Task: estimate the DFT (r2SCAN) result for InSn2Te3 [P-3m1, trigonal].
Answer: magnetic moment per atom 0.00 μB/atom

Task: estimate the DFT (r2SCAN) result for Co24Pt5 [I-43m, cubic].
Answer: magnetic moment per atom 1.61 μB/atom

Task: estimate the DFT (r2SCAN) result for PrY3Zn2 [P4/mmm, tetragonal] (remark: 4f moments left out).
Answer: magnetic moment per atom 0.00 μB/atom

Q: What does r2SCAN+rVV10 give for CuInTe2 [I-42d]?
A: The magnetic moment per atom is 0.00 μB/atom.

Task: estimate the DFT (r2SCAN) result for NaCaTiTaO6 [Pc].
Answer: magnetic moment per atom 0.00 μB/atom

Task: estimate the r2SCAN+U result for Cs2NaFeF6 [Fm-3m, cubic].
Answer: magnetic moment per atom 0.00 μB/atom

Q: What does DFT (r2SCAN) give for Ho5AsS5 [C2/m] (remark: 4f moments left out)?
A: The magnetic moment per atom is 0.00 μB/atom.

Q: What does DFT (r2SCAN) give for Cu5In [P-62m, hexagonal]?
A: The magnetic moment per atom is 0.00 μB/atom.